Computed values

## sodium cerium scandium sulfide Na₃Ce₂ScS₆ in C2/m
DFT-r2SCAN results
site moments (Ce): 0.99 μB

## lithium hafnium nitride Li₂HfN₂ in P3̄m1
DFT-r2SCAN results
nearest neighbours (Li–N): 2.07 Å
nearest neighbours (Hf–N): 2.23 Å